Relaxed structures from a DFT study of Cr on In's site in InAl3As4 (P-43m)

They can include metastable forms and reference structures, such as a clean host or a free molecule. Learned potentials proposed many of the starting structures, and made any amorphous part.

A periodic cell (Al18As24CrIn5, net moment 3 μB), relaxed in HSE06:
48
Lattice="-5.7807 -5.7807 5.7807 -5.7807 5.7807 5.7807 -5.7807 0 -11.5614" pbc="T T T"
As -7.287 1.517 -7.28
Al -8.684 -2.92 -5.81
In -5.779 -0.004 -5.781
Al -8.667 2.929 -5.792
As -10.131 -4.382 -4.404
As -13.049 -1.504 -4.288
As -7.306 -1.522 -4.296
As -10.053 1.534 -4.288
Al -11.563 -2.942 -2.945
Al -5.792 -2.893 -2.902
Al -14.415 0.022 -2.925
Al -8.674 0.005 -2.907
Al -2.876 -0.003 -2.854
Al -11.563 2.959 -2.941
As -7.3 -4.283 -1.526
As -10.053 -1.538 -1.546
As -4.296 -1.503 -1.505
As -15.809 -1.384 -1.48
As -13.038 1.535 -1.549
As -7.283 1.498 -1.502
As -10.046 4.286 -1.515
Al -8.67 -2.896 -0.002
In -11.548 -0.001 -0.043
In -5.787 -0.005 0.032
Al -8.668 2.893 -0.002
As -10.041 -4.283 1.519
As -13.04 -1.499 1.496
As -7.284 -1.538 1.54
As -1.525 -1.373 1.473
As -10.055 1.498 1.497
As -4.304 1.533 1.541
As -7.291 4.29 1.509
Al -14.464 -0.004 2.847
Al -11.55 -2.892 2.893
Al -5.78 -2.944 2.941
Al -8.664 0.005 2.9
Al -2.925 0.024 2.92
Al -5.776 2.958 2.932
As -10.035 -1.52 4.287
As -4.288 -1.507 4.281
As -7.287 1.536 4.282
As -7.22 -4.378 4.406
Al -8.66 -2.915 5.807
In -11.557 -0.001 5.772
In -5.778 0.017 5.776
Al -8.669 2.932 5.789
Cr -5.778 5.678 5.772
As -10.051 1.518 7.277

A periodic cell (Al18As24CrIn5, charge -1, net moment 4 μB), relaxed in HSE06:
48
Lattice="-5.7807 -5.7807 5.7807 -5.7807 5.7807 5.7807 -5.7807 0 -11.5614" pbc="T T T"
As -7.315 1.521 -7.288
Al -8.706 -2.953 -5.758
In -5.807 -0.001 -5.805
Al -8.7 2.954 -5.815
As -10.077 -4.388 -4.291
As -7.303 -1.516 -4.291
As -10.062 1.54 -4.291
Al -11.538 -2.948 -2.926
Al -5.786 -2.884 -2.89
Al -14.424 -0.016 -2.912
Al -8.683 0.011 -2.912
Al -2.902 0.016 -2.911
Al -11.591 2.948 -2.926
As -7.264 -4.274 -1.484
As -10.058 -1.512 -1.527
As -4.275 -1.5 -1.515
As -13.055 1.518 -1.526
As -7.286 1.502 -1.511
As -10.051 4.275 -1.507
Al -8.669 -2.88 -0.002
In -11.561 0.001 -0.018
In -5.775 0 0.009
Al -8.67 2.892 -0.002
As -10.076 -4.275 1.478
As -13.063 -1.498 1.508
As -7.278 -1.512 1.52
As -1.485 -1.386 1.485
As -10.054 1.502 1.507
As -4.284 1.518 1.52
As -7.287 4.278 1.5
Al -5.803 -2.95 2.922
Al -11.555 -2.885 2.883
Al -14.438 0.016 2.905
Al -8.656 0.011 2.905
Al -2.916 -0.017 2.906
Al -5.75 2.948 2.917
As -7.265 -4.39 4.289
As -10.036 -1.518 4.282
As -4.292 -1.536 4.292
As -7.277 1.539 4.283
Al -8.634 -2.952 5.753
In -11.53 -0.001 5.794
In -5.779 0.002 5.777
Al -8.639 2.952 5.811
As -7.267 -1.535 7.263
As -10.026 1.52 7.283
As -10.073 -1.388 10.068
Cr -11.559 0 11.559

A periodic cell (Al18As24CrIn5, charge -2, net moment 5 μB), relaxed in HSE06:
48
Lattice="-5.7807 -5.7807 5.7807 -5.7807 5.7807 5.7807 -5.7807 0 -11.5614" pbc="T T T"
As -10.05 -1.51 -7.29
As -7.287 1.5 -7.309
In -5.777 0.005 -5.809
Al -8.703 2.91 -5.839
Al -8.711 -2.922 -5.746
As -10.105 -4.314 -4.319
As -7.279 -1.495 -4.286
As -10.059 1.519 -4.282
As -13.008 4.317 -4.33
Al -11.532 -2.92 -2.932
Al -5.78 -2.873 -2.88
Al -8.677 0.01 -2.902
Al -2.849 0.049 -2.861
Al -11.615 2.908 -2.92
As -7.285 -4.273 -1.497
As -10.065 -1.492 -1.506
As -4.245 -1.508 -1.509
As -13.085 1.501 -1.5
As -7.28 1.512 -1.511
As -10.052 4.268 -1.528
Al -8.67 -2.869 -0.001
In -11.583 0 0.001
In -5.754 0.002 -0.01
Al -8.67 2.906 -0.002
As -10.056 -4.274 1.492
As -13.094 -1.507 1.504
As -7.271 -1.49 1.5
As -10.061 1.511 1.504
As -4.254 1.5 1.495
As -7.285 4.271 1.52
Al -2.853 -0.051 2.848
Al -11.561 -2.873 2.874
Al -5.808 -2.921 2.926
Al -14.49 0.05 2.854
Al -8.662 0.01 2.894
Al -5.727 2.907 2.913
As -7.236 -4.314 4.314
As -10.059 -1.496 4.278
As -7.281 1.518 4.277
As -4.33 4.313 4.321
Al -8.628 -2.921 5.742
Cr -5.778 -5.773 5.775
In -11.559 0.005 5.799
In -5.778 -0.015 5.777
Al -8.636 2.91 5.835
As -7.289 -1.508 7.284
As -10.053 1.499 7.303
Al -8.707 -0.05 8.708

A periodic cell (Al18As24CrIn5, charge +3), relaxed in HSE06:
48
Lattice="-5.7807 -5.7807 5.7807 -5.7807 5.7807 5.7807 -5.7807 0 -11.5614" pbc="T T T"
As -7.112 -1.318 -10.227
Al -8.674 0.098 -8.659
As -7.306 1.54 -7.238
Al -8.653 -2.887 -5.857
Cr -11.566 -5.753 -5.773
In -5.797 -0.009 -5.734
Al -8.675 2.913 -5.696
As -10.217 -4.416 -4.432
As -7.319 -1.553 -4.275
As -10.048 1.481 -4.279
Al -11.637 -2.886 -2.884
Al -2.907 -0.059 -2.891
Al -8.658 -0.025 -2.882
Al -11.459 2.907 -2.898
Al -5.783 2.866 -2.877
As -13.031 1.544 -1.551
As -7.303 -4.282 -1.548
As -10.035 -1.569 -1.546
As -4.314 -1.488 -1.494
As -7.293 1.491 -1.499
As -10.057 4.312 -1.485
In -11.512 -0.008 -0.055
Al -8.669 -2.935 -0.001
In -5.822 -0.01 0.04
Al -8.668 2.879 -0.002
As -10.039 -4.282 1.539
As -7.301 -1.565 1.539
As -13.019 -1.485 1.485
As -10.045 1.491 1.492
As -4.315 1.544 1.544
As -7.279 4.316 1.476
Al -5.706 -2.889 2.875
Al -14.432 -0.06 2.879
Al -8.681 -0.026 2.876
Al -11.56 2.865 2.868
Al -5.879 2.911 2.89
As -4.243 -1.489 4.241
As -10.019 -1.556 4.268
As -7.289 1.482 4.27
As -7.125 -4.423 4.437
In -11.537 -0.007 5.721
Al -8.663 2.907 5.69
In -5.774 0.003 5.771
Al -8.686 -2.886 5.854
As -10.033 1.535 7.24
As -7.311 -1.477 7.308
Al -8.663 0.093 8.651
As -10.245 -1.308 10.233

A periodic cell (Al18As24CrIn5, charge +3), relaxed in HSE06:
48
Lattice="-5.7807 -5.7807 5.7807 -5.7807 5.7807 5.7807 -5.7807 0 -11.5614" pbc="T T T"
Al -8.651 -0.006 -8.689
As -10.041 -1.486 -7.296
As -7.323 1.522 -7.275
Cr -11.555 -5.77 -5.774
Al -8.675 -2.899 -5.828
In -5.783 0.001 -5.791
Al -8.699 2.918 -5.759
As -10.128 -4.343 -4.366
As -7.315 -1.529 -4.263
As -10.063 1.505 -4.283
Al -11.606 -2.929 -2.921
Al -14.461 0.008 -2.87
Al -8.688 -0.017 -2.896
Al -2.859 0.001 -2.875
Al -11.527 2.927 -2.919
Al -5.793 2.898 -2.882
As -7.28 -4.272 -1.539
As -10.069 -1.557 -1.545
As -4.275 -1.486 -1.499
As -13.044 1.539 -1.538
As -7.314 1.497 -1.495
As -10.053 4.309 -1.51
As -15.922 -1.403 -1.412
Al -8.667 -2.915 -0.029
In -11.549 -0.017 -0.032
In -5.796 -0.02 0.003
Al -8.668 2.921 0.001
As -1.418 -1.409 1.412
As -10.059 -4.272 1.541
As -13.058 -1.497 1.484
As -10.039 1.5 1.483
As -4.292 1.526 1.545
As -7.273 4.309 1.494
As -7.31 -1.56 1.558
Al -5.731 -2.917 2.918
Al -14.451 -0.006 2.858
Al -8.681 -0.006 2.897
Al -11.54 2.894 2.869
Al -5.809 2.932 2.916
As -10.034 -1.539 4.283
As -7.287 1.508 4.278
As -7.196 -4.354 4.366
Al -8.657 -2.919 5.798
In -11.524 0.003 5.765
In -5.786 -0.016 5.773
Al -8.644 2.921 5.758
As -7.306 -1.492 7.293
As -10.022 1.529 7.277

A periodic cell (Al18As24CrIn5, charge -3), relaxed in HSE06:
48
Lattice="-5.7807 -5.7807 5.7807 -5.7807 5.7807 5.7807 -5.7807 0 -11.5614" pbc="T T T"
As -7.282 1.512 -7.296
Al -8.732 -2.953 -5.776
In -5.766 0.004 -5.78
Al -8.695 2.921 -5.833
As -10.16 -4.399 -4.399
As -7.307 -1.498 -4.307
As -10.043 1.528 -4.284
Al -11.542 -2.958 -2.97
Al -5.782 -2.833 -2.901
Al -14.468 0.015 -2.868
Al -8.657 0.01 -2.892
Al -2.857 0.047 -2.858
Al -11.592 2.929 -2.946
As -7.283 -4.252 -1.52
As -10.066 -1.507 -1.542
As -4.262 -1.49 -1.503
As -13.061 1.531 -1.525
As -7.265 1.53 -1.51
As -10.051 4.297 -1.535
As -15.893 -1.384 -1.435
Al -8.655 -2.822 -0.011
In -11.55 0.004 -0.029
In -5.772 0.006 0.006
Al -8.662 2.943 -0.01
As -1.434 -1.389 1.417
As -10.035 -4.249 1.494
As -13.061 -1.487 1.485
As -7.25 -1.505 1.525
As -10.055 1.528 1.487
As -4.27 1.533 1.511
As -7.277 4.301 1.514
Al -14.469 0.044 2.84
Al -2.857 0.017 2.849
Al -11.541 -2.834 2.876
Al -8.665 0.009 2.871
Al -5.739 2.931 2.932
Al -5.781 -2.963 2.957
As -10.016 -1.503 4.284
As -4.262 -1.504 4.264
As -7.291 1.529 4.272
As -7.169 -4.399 4.386
Al -8.594 -2.95 5.761
In -11.553 0 5.757
In -5.768 0.022 5.766
Al -8.636 2.919 5.819
Cr -5.777 5.734 5.777
As -7.273 -1.498 7.275
As -10.047 1.508 7.284

A periodic cell (Al18As24CrIn5, charge -3, net moment 4 μB), relaxed in HSE06:
48
Lattice="-5.7807 -5.7807 5.7807 -5.7807 5.7807 5.7807 -5.7807 0 -11.5614" pbc="T T T"
As -7.232 -1.448 -10.101
As -10.04 -1.496 -7.292
As -7.276 1.507 -7.304
Al -8.706 2.912 -5.85
Al -8.715 -2.929 -5.756
In -5.761 0.003 -5.805
As -10.094 -4.32 -4.319
As -7.283 -1.487 -4.302
As -10.045 1.516 -4.284
Al -11.533 -2.924 -2.951
Al -5.778 -2.836 -2.887
Al -14.469 -0.016 -2.866
Al -8.654 0.009 -2.892
Al -2.859 0.049 -2.877
Al -11.607 2.907 -2.937
As -7.275 -4.255 -1.499
As -10.068 -1.488 -1.525
As -4.236 -1.5 -1.505
As -13.064 1.51 -1.499
As -7.265 1.535 -1.515
As -10.051 4.281 -1.539
Al -8.66 -2.827 -0.009
In -11.561 -0.001 0.002
In -5.762 -0.002 -0.025
Al -8.663 2.94 -0.009
As -10.046 -4.254 1.48
As -13.087 -1.496 1.486
As -7.253 -1.485 1.507
As -10.058 1.533 1.496
As -4.265 1.51 1.483
As -7.275 4.284 1.52
Al -2.856 -0.015 2.846
Al -5.794 -2.924 2.935
Al -11.548 -2.836 2.865
Al -8.669 0.008 2.874
Al -14.466 0.05 2.858
Al -5.721 2.909 2.92
As -7.234 -4.321 4.304
As -10.04 -1.492 4.282
As -7.285 1.518 4.27
Al -8.609 -2.927 5.741
In -11.559 0 5.783
In -5.769 0.016 5.767
Al -8.622 2.913 5.837
As -7.278 -1.491 7.269
As -10.054 1.506 7.29
As -10.091 -1.449 10.081
Cr -11.553 0 11.552

A periodic cell (Al18As24CrIn5, charge +3, net moment 2 μB), relaxed in HSE06 with forces of up to 0.12 eV/Å left:
48
Lattice="-5.7807 -5.7807 5.7807 -5.7807 5.7807 5.7807 -5.7807 0 -11.5614" pbc="T T T"
As -7.324 1.559 -7.283
Al -8.687 -2.9 -5.821
In -5.804 -0.007 -5.775
Al -8.692 2.915 -5.733
As -10.145 -4.354 -4.378
As -7.304 -1.532 -4.29
As -10.042 1.491 -4.268
Al -11.6 -2.913 -2.927
Al -5.797 -2.898 -2.899
Al -14.46 0.001 -2.875
Al -8.667 -0.042 -2.891
Al -2.879 -0.009 -2.87
Al -11.505 2.919 -2.926
Al -5.771 2.882 -2.883
As -7.29 -4.284 -1.524
As -10.053 -1.557 -1.537
As -4.291 -1.493 -1.51
As -7.302 1.508 -1.504
As -13.048 1.564 -1.546
As -10.055 4.312 -1.504
As -15.929 -1.398 -1.405
Al -8.673 -2.928 -0.002
In -11.535 -0.025 -0.033
In -5.797 -0.023 0.025
Al -8.671 2.906 0.002
As -1.417 -1.401 1.405
As -10.053 -4.282 1.522
As -7.288 -1.554 1.523
As -13.044 -1.49 1.504
As -10.043 1.509 1.506
As -4.292 1.566 1.537
As -7.284 4.315 1.495
Al -5.742 -2.913 2.915
Al -14.459 -0.01 2.863
Al -8.673 -0.042 2.884
Al -2.88 0.005 2.87
Al -5.834 2.926 2.918
As -10.029 -1.536 4.282
As -4.257 -1.483 4.257
As -7.295 1.492 4.26
As -7.194 -4.354 4.372
Al -8.646 2.908 5.728
Cr -5.783 -5.77 5.783
Al -8.646 -2.9 5.815
In -11.531 -0.011 5.761
In -5.776 -0.001 5.773
As -7.298 -1.476 7.295
As -10.014 1.555 7.28

A periodic cell (Al18As24CrIn5, charge -3, net moment 4 μB), relaxed in HSE06:
48
Lattice="-5.7807 -5.7807 5.7807 -5.7807 5.7807 5.7807 -5.7807 0 -11.5614" pbc="T T T"
As -10.051 -1.516 -7.29
As -7.29 1.504 -7.308
In -5.784 0.017 -5.81
Al -8.698 2.919 -5.832
Al -8.698 -2.914 -5.74
As -10.102 -4.312 -4.32
As -7.274 -1.491 -4.277
As -10.066 1.52 -4.287
As -13.01 4.318 -4.326
Al -11.525 -2.913 -2.921
Al -8.684 0.022 -2.907
Al -2.848 0.053 -2.862
Al -11.607 2.914 -2.912
Al -5.786 2.883 -2.902
As -7.282 -4.277 -1.496
As -10.055 -1.493 -1.502
As -4.251 -1.51 -1.514
As -13.085 1.501 -1.503
As -7.284 1.503 -1.502
As -10.052 4.271 -1.519
Al -8.67 -2.895 0
In -11.585 0.006 -0.005
In -5.75 0.009 -0.006
Al -8.672 2.885 0
As -10.063 -4.277 1.496
As -13.085 -1.507 1.505
As -7.28 -1.488 1.494
As -10.061 1.504 1.502
As -4.253 1.502 1.497
As -7.285 4.273 1.51
Al -5.814 -2.912 2.911
Al -2.857 -0.062 2.852
Al -8.655 0.024 2.9
Al -14.49 0.053 2.854
Al -11.559 2.884 2.898
Al -5.733 2.915 2.905
As -7.234 -4.311 4.311
As -10.062 -1.496 4.267
As -7.274 1.521 4.28
As -4.333 4.319 4.323
Al -8.638 -2.914 5.734
Cr -5.782 -5.771 5.78
In -11.551 0.014 5.798
In -5.779 -0.03 5.776
Al -8.642 2.917 5.826
As -7.288 -1.512 7.285
As -10.049 1.502 7.301
Al -8.703 -0.061 8.704

A periodic cell (Al18As24CrIn5, charge +1, net moment 2 μB), relaxed in DD-RSH-CAM with forces of up to 0.14 eV/Å left:
48
Lattice="-5.7807 -5.7807 5.7807 -5.7807 5.7807 5.7807 -5.7807 0 -11.5614" pbc="T T T"
Al -8.66 0.044 -8.673
As -7.301 1.531 -7.263
Cr -11.567 -5.763 -5.772
Al -8.671 -2.89 -5.827
In -5.789 -0.003 -5.768
Al -8.686 2.919 -5.747
As -10.115 -4.328 -4.339
As -7.306 -1.531 -4.283
As -10.044 1.497 -4.274
Al -11.6 -2.893 -2.898
Al -8.664 -0.014 -2.89
Al -2.887 -0.028 -2.884
Al -11.517 2.916 -2.913
Al -5.775 2.875 -2.881
As -7.298 -4.283 -1.53
As -10.046 -1.541 -1.529
As -4.296 -1.505 -1.513
As -13.051 1.534 -1.542
As -7.286 1.492 -1.5
As -10.051 4.285 -1.497
As -15.907 -1.417 -1.431
Al -8.668 -2.913 -0.002
In -11.551 -0.004 -0.037
In -5.782 -0.002 0.025
Al -8.668 2.884 -0.003
As -1.449 -1.432 1.439
As -10.043 -4.283 1.52
As -13.04 -1.503 1.502
As -7.288 -1.535 1.519
As -10.052 1.492 1.494
As -4.289 1.536 1.536
As -7.285 4.288 1.49
Al -5.743 -2.895 2.89
Al -14.45 -0.031 2.875
Al -8.674 -0.015 2.883
Al -11.566 2.875 2.873
Al -5.819 2.921 2.909
As -7.223 -4.332 4.337
As -10.032 -1.533 4.275
As -4.259 -1.488 4.254
As -7.292 1.496 4.265
Al -8.657 2.911 5.737
Al -8.665 -2.892 5.819
In -11.547 -0.004 5.756
In -5.778 0.008 5.776
As -7.3 -1.484 7.299
As -10.04 1.527 7.261
Al -8.681 0.04 8.67

A periodic cell (Al18As24CrIn5, net moment 3 μB), relaxed in DD-RSH-CAM:
48
Lattice="-5.7807 -5.7807 5.7807 -5.7807 5.7807 5.7807 -5.7807 0 -11.5614" pbc="T T T"
As -7.286 1.518 -7.279
Al -8.685 -2.92 -5.806
In -5.778 -0.005 -5.781
Al -8.665 2.929 -5.792
As -10.132 -4.374 -4.396
As -13.046 -1.507 -4.291
As -7.305 -1.522 -4.294
As -10.051 1.535 -4.287
Al -11.56 -2.937 -2.939
Al -5.791 -2.893 -2.901
Al -8.673 0.005 -2.907
Al -2.875 0.001 -2.855
Al -11.562 2.955 -2.935
As -7.299 -4.282 -1.526
As -10.05 -1.536 -1.544
As -4.294 -1.503 -1.508
As -15.792 -1.397 -1.504
As -13.04 1.535 -1.546
As -7.283 1.498 -1.502
As -10.043 4.285 -1.516
Al -8.67 -2.897 -0.002
In -11.548 -0.002 -0.041
In -5.787 -0.005 0.03
Al -8.668 2.893 -0.002
As -10.042 -4.282 1.519
As -13.043 -1.498 1.499
As -7.287 -1.535 1.538
As -1.541 -1.384 1.496
As -10.054 1.499 1.498
As -4.302 1.534 1.538
As -7.293 4.29 1.509
Al -14.465 0 2.848
Al -11.551 -2.892 2.893
Al -5.783 -2.939 2.936
Al -8.665 0.005 2.9
Al -2.934 0.028 2.93
Al -5.778 2.953 2.926
As -10.035 -1.521 4.285
As -4.291 -1.511 4.284
As -7.289 1.537 4.282
As -7.219 -4.371 4.398
Al -8.659 -2.914 5.803
In -11.558 -0.002 5.772
In -5.778 0.019 5.775
Al -8.671 2.932 5.79
Cr -5.777 5.66 5.771
As -10.053 1.52 7.276
Al -8.625 0.025 8.626

A periodic cell (Al18As24CrIn5, charge -1, net moment 4 μB), relaxed in DD-RSH-CAM:
48
Lattice="-5.7807 -5.7807 5.7807 -5.7807 5.7807 5.7807 -5.7807 0 -11.5614" pbc="T T T"
As -7.311 1.517 -7.292
Al -8.698 -2.942 -5.755
In -5.804 -0.003 -5.807
Al -8.693 2.944 -5.816
As -10.061 -4.365 -4.277
As -7.297 -1.512 -4.286
As -10.061 1.54 -4.289
Al -11.535 -2.938 -2.919
Al -5.784 -2.884 -2.89
Al -14.421 -0.019 -2.915
Al -8.682 0.012 -2.911
Al -2.906 0.018 -2.915
Al -11.593 2.938 -2.918
As -7.262 -4.272 -1.482
As -10.055 -1.508 -1.523
As -4.272 -1.502 -1.517
As -13.059 1.514 -1.52
As -7.287 1.502 -1.511
As -10.049 4.272 -1.509
Al -8.669 -2.879 -0.002
In -11.562 0 -0.015
In -5.774 0 0.005
Al -8.67 2.891 -0.002
As -10.078 -4.272 1.476
As -13.066 -1.499 1.51
As -7.281 -1.506 1.516
As -1.498 -1.41 1.497
As -10.054 1.502 1.507
As -4.28 1.514 1.516
As -7.289 4.276 1.502
Al -11.557 -2.885 2.883
Al -5.806 -2.94 2.914
Al -14.434 0.018 2.909
Al -8.657 0.012 2.904
Al -2.918 -0.02 2.908
Al -5.749 2.939 2.91
As -7.279 -4.368 4.275
As -10.041 -1.515 4.278
As -4.293 -1.537 4.293
As -7.279 1.54 4.282
Cr -5.778 -5.779 5.778
Al -8.641 -2.942 5.75
In -11.533 -0.003 5.795
In -5.779 0.005 5.776
Al -8.646 2.942 5.811
As -7.265 -1.535 7.262
As -10.031 1.516 7.286
As -10.06 -1.412 10.056

A periodic cell (Al18As24CrIn5, charge -2, net moment 5 μB), relaxed in DD-RSH-CAM:
48
Lattice="-5.7807 -5.7807 5.7807 -5.7807 5.7807 5.7807 -5.7807 0 -11.5614" pbc="T T T"
As -10.05 -1.512 -7.29
As -7.286 1.499 -7.311
In -5.776 0.004 -5.811
Al -8.7 2.907 -5.841
Al -8.708 -2.918 -5.744
As -10.096 -4.305 -4.311
As -7.276 -1.492 -4.284
As -10.058 1.521 -4.281
As -13.016 4.307 -4.322
Al -11.53 -2.916 -2.928
Al -5.779 -2.873 -2.88
Al -14.484 -0.052 -2.856
Al -8.677 0.01 -2.902
Al -2.853 0.051 -2.864
Al -11.616 2.904 -2.916
As -7.282 -4.272 -1.495
As -10.063 -1.491 -1.504
As -4.243 -1.51 -1.511
As -13.087 1.499 -1.498
As -7.281 1.513 -1.511
As -10.05 4.266 -1.53
Al -8.67 -2.869 -0.001
In -11.584 0 0.003
In -5.753 0.002 -0.013
Al -8.67 2.906 -0.002
As -10.059 -4.273 1.491
As -13.096 -1.508 1.506
As -7.273 -1.487 1.497
As -10.061 1.511 1.505
As -4.252 1.499 1.493
As -7.287 4.269 1.522
Al -11.562 -2.873 2.874
Al -5.81 -2.917 2.921
Al -2.856 -0.053 2.85
Al -8.663 0.011 2.895
Al -14.486 0.051 2.858
Al -5.726 2.903 2.909
As -7.244 -4.305 4.305
As -10.061 -1.495 4.275
As -7.282 1.52 4.277
As -4.323 4.305 4.314
Al -8.631 -2.918 5.739
Cr -5.779 -5.772 5.777
In -11.56 0.004 5.8
In -5.778 -0.014 5.777
Al -8.64 2.906 5.836
As -7.288 -1.51 7.283
As -10.054 1.498 7.306

A periodic cell (Al18As24CrIn5, charge +3), relaxed in DD-RSH-CAM:
48
Lattice="-5.7807 -5.7807 5.7807 -5.7807 5.7807 5.7807 -5.7807 0 -11.5614" pbc="T T T"
As -7.125 -1.34 -10.212
Al -8.662 0.102 -8.662
As -7.317 1.55 -7.231
Al -8.657 -2.883 -5.867
Cr -11.569 -5.746 -5.772
In -5.801 -0.008 -5.735
Al -8.684 2.921 -5.685
As -10.191 -4.405 -4.405
As -7.327 -1.557 -4.278
As -10.041 1.475 -4.272
Al -11.649 -2.885 -2.886
Al -2.913 -0.074 -2.896
Al -8.656 -0.03 -2.879
Al -11.446 2.912 -2.9
Al -5.778 2.865 -2.872
As -10.036 -1.576 -1.55
As -13.032 1.552 -1.561
As -7.307 -4.281 -1.549
As -4.327 -1.494 -1.499
As -7.291 1.49 -1.498
As -10.054 4.306 -1.474
In -11.517 -0.006 -0.062
Al -8.668 -2.935 -0.001
In -5.816 -0.006 0.047
Al -8.668 2.874 -0.003
As -10.036 -4.282 1.54
As -7.297 -1.571 1.541
As -13.01 -1.49 1.488
As -10.045 1.491 1.493
As -7.282 4.31 1.468
As -4.312 1.552 1.554
Al -5.693 -2.885 2.877
Al -14.426 -0.076 2.887
Al -8.683 -0.032 2.873
Al -11.565 2.864 2.864
Al -5.89 2.915 2.893
As -4.234 -1.475 4.234
As -10.012 -1.561 4.27
As -7.297 1.476 4.263
As -7.149 -4.41 4.407
In -11.533 -0.007 5.723
Al -8.657 2.915 5.678
In -5.776 0.004 5.772
Al -8.68 -2.884 5.862
As -10.024 1.546 7.233
As -7.319 -1.467 7.315
Al -8.673 0.097 8.654
As -10.235 -1.324 10.221

A periodic cell (Al18As24CrIn5, charge +3), relaxed in DD-RSH-CAM with forces of up to 0.10 eV/Å left:
48
Lattice="-5.7807 -5.7807 5.7807 -5.7807 5.7807 5.7807 -5.7807 0 -11.5614" pbc="T T T"
As -10.035 -1.484 -7.298
As -7.328 1.521 -7.277
Cr -11.559 -5.759 -5.77
Al -8.672 -2.9 -5.834
In -5.781 0 -5.789
Al -8.698 2.917 -5.759
As -10.102 -4.319 -4.333
As -7.321 -1.533 -4.267
As -10.056 1.5 -4.284
Al -11.612 -2.921 -2.916
Al -14.464 0.005 -2.868
Al -8.683 -0.016 -2.893
Al -2.872 -0.001 -2.883
Al -11.517 2.917 -2.915
As -7.286 -4.266 -1.532
As -10.069 -1.554 -1.547
As -4.276 -1.49 -1.502
As -13.042 1.536 -1.54
As -7.309 1.501 -1.501
As -10.051 4.307 -1.509
As -15.914 -1.424 -1.426
Al -8.669 -2.904 -0.021
In -11.55 -0.015 -0.026
In -5.795 -0.02 0.005
Al -8.666 2.915 -0.001
As -10.06 -4.271 1.532
As -13.055 -1.501 1.489
As -10.038 1.504 1.491
As -4.292 1.528 1.541
As -7.28 4.308 1.493
As -7.304 -1.558 1.555
Al -11.566 -2.882 2.898
Al -5.725 -2.91 2.912
Al -14.441 -0.01 2.866
Al -8.679 -0.011 2.895
Al -2.875 -0.005 2.868
Al -11.545 2.895 2.87
Al -5.813 2.928 2.911
As -7.22 -4.331 4.334
As -10.031 -1.538 4.283
As -7.287 1.503 4.274
Al -8.659 -2.916 5.803
In -11.527 0.004 5.763
In -5.785 -0.018 5.776
Al -8.647 2.914 5.752
As -7.214 4.341 7.216
As -7.312 -1.489 7.295
As -10.021 1.528 7.277

A periodic cell (Al18As24CrIn5, charge -3), relaxed in DD-RSH-CAM:
48
Lattice="-5.7807 -5.7807 5.7807 -5.7807 5.7807 5.7807 -5.7807 0 -11.5614" pbc="T T T"
As -10.045 -1.511 -7.294
As -7.278 1.514 -7.299
Al -8.715 -2.939 -5.776
In -5.761 -0.008 -5.786
Al -8.691 2.913 -5.835
Cr -11.551 5.764 -5.778
As -10.11 -4.358 -4.344
As -7.301 -1.495 -4.301
As -10.04 1.53 -4.279
Al -11.541 -2.937 -2.955
Al -5.778 -2.831 -2.9
Al -14.453 0.014 -2.884
Al -8.653 0.003 -2.89
Al -2.877 0.041 -2.887
Al -11.59 2.921 -2.94
As -7.271 -4.255 -1.51
As -10.06 -1.502 -1.536
As -4.252 -1.492 -1.514
As -15.873 -1.416 -1.464
As -13.06 1.527 -1.523
As -7.268 1.532 -1.514
As -10.044 4.29 -1.538
Al -8.655 -2.826 -0.01
In -11.549 -0.006 -0.015
In -5.775 -0.001 -0.009
Al -8.66 2.947 -0.01
As -1.457 -1.416 1.442
As -10.046 -4.251 1.484
As -13.074 -1.49 1.492
As -7.258 -1.501 1.522
As -10.052 1.531 1.489
As -4.272 1.528 1.507
As -7.28 4.295 1.517
Al -5.788 -2.952 2.946
Al -11.544 -2.833 2.873
Al -14.447 0.034 2.868
Al -8.673 0.007 2.868
Al -2.872 0.02 2.867
Al -5.741 2.915 2.925
As -7.218 -4.369 4.344
As -10.026 -1.5 4.279
As -7.294 1.529 4.268
Al -8.615 -2.942 5.757
In -11.556 -0.003 5.765
In -5.765 0.036 5.765
Al -8.642 2.908 5.816
As -7.271 -1.504 7.265
As -10.048 1.515 7.292

A periodic cell (Al18As24CrIn5, charge +3, net moment 2 μB), relaxed in DD-RSH-CAM with forces of up to 0.10 eV/Å left:
48
Lattice="-5.7807 -5.7807 5.7807 -5.7807 5.7807 5.7807 -5.7807 0 -11.5614" pbc="T T T"
As -7.321 1.545 -7.29
Cr -11.567 -5.747 -5.771
Al -8.682 -2.895 -5.821
In -5.799 -0.007 -5.784
Al -8.692 2.917 -5.756
As -10.101 -4.315 -4.331
As -7.299 -1.527 -4.292
As -10.036 1.504 -4.272
Al -11.601 -2.906 -2.919
Al -14.46 -0.02 -2.871
Al -8.67 -0.043 -2.895
Al -2.889 -0.013 -2.881
Al -11.516 2.913 -2.923
Al -5.775 2.883 -2.881
As -7.286 -4.276 -1.52
As -10.053 -1.551 -1.531
As -4.284 -1.502 -1.511
As -7.308 1.51 -1.506
As -13.052 1.553 -1.54
As -10.056 4.302 -1.51
As -15.917 -1.414 -1.419
Al -8.673 -2.927 -0.001
In -11.542 -0.027 -0.024
In -5.79 -0.023 0.015
Al -8.67 2.909 0.004
As -1.44 -1.431 1.429
As -10.06 -4.276 1.518
As -13.051 -1.499 1.503
As -7.288 -1.547 1.515
As -10.039 1.511 1.507
As -4.287 1.557 1.528
As -7.28 4.308 1.503
Al -5.742 -2.906 2.907
Al -14.447 -0.016 2.875
Al -8.67 -0.043 2.887
Al -2.882 -0.01 2.867
Al -11.575 2.883 2.878
Al -5.814 2.923 2.917
As -7.231 -4.321 4.328
As -10.034 -1.531 4.284
As -4.264 -1.481 4.264
As -7.296 1.503 4.258
Al -8.65 2.903 5.742
Al -8.649 -2.898 5.809
In -11.537 -0.011 5.769
In -5.776 0.002 5.774
As -7.293 -1.477 7.286
As -10.018 1.54 7.289
